Simulation summary

thermal ALD Rh on Rh(111), pulse sequence RhCl3 → HI → H2 (doses: 10 Pa for 2 s then 100 Pa for 10 s then 100 Pa for 10 s, with 5 s purges) was studied in a mean-field microkinetic model on optB88-vdW//rev-vdW-DF2 (worse than guessing on published processes) (remark: this model missed its lab check; self-limited growth), where its net Rh growth per cycle (100 °C) equals 1.8 atoms/nm² and its net Rh growth per cycle (200 °C) equals 3.5 atoms/nm².